First-principles data

At the PET-OMat-S (machine-learned potential) level, Pt4CoNi3Ga4 (space group No. 2) shows a polycrystalline shear wave velocity of 2.111 km s⁻¹ and a Debye temperature (elastic) of 295.6 K. According to r²SCAN, antimony-site bismuth (Bi_Sb) (next to 4 Ga) in Ga2AlSb3 (space group No. 157) (substitution level 1/18) has a substitution energy E_sub of 0.48 eV. At the LDA level, cadmium-site tin (Sn_Cd) in stannite-type Cu2CdGeTe4 (substitution level 1/5) (remark: doubtful: it includes the strain energy of another functional's geometry) shows a substitution energy E_sub of 0.74 eV. At the rVV10 level, a neutral gold vacancy (V_Au) (site 1 of 2) in Au2Cu4Sn5Bi (space group No. 156) (cell size N_atoms = 36) shows an electronic density of states near the Fermi level (within about 0.4 eV) of 0.373 states/eV per atom. At the r²SCAN level, Sc2Pd3Al (space group No. 164) shows a cell volume per atom of 16.6 Å^3/atom. According to HSE06, neutral krypton in an interstitial position (Kr_i) in K2BaThS4 (space group No. 10) (32-atom supercell, elemental reference states) (remark: doubtful: it includes the strain energy of another functional's geometry) has a formation enthalpy of 2.03 eV. According to HLE16, the (1 0 0) Ag2SiSe3 surface (space group No. 36) (6.0 Å thick) has an E_vac − E_VBM of 6.82 eV. At the vdW-DF2 level, the (11-20) MgCuP surface (space group No. 186) (7.9 Å thick) shows an E_vac − E_VBM of 4.67 eV.